Calculated properties

| formula | case | theory | remark | site-to-site spread (1σ) in formation energy next to voids for charge state 0 [eV] | site-to-site spread (1σ) in formation energy next to voids for charge state -1 [eV] | site-to-site spread (1σ) in formation energy next to voids for charge state -2 [eV] |
|---|---|---|---|---|---|---|
| an interstitial O2 molecule in amorphous InGaZnO4 (cooled at 270 K/ps) | Fermi level at the conduction band minimum, against O2 gas | HISS | a learned potential made the glass; not checked against measurements, and a related check on crystals missed; without dispersion | 0.37 | 0.24 | 0.45 |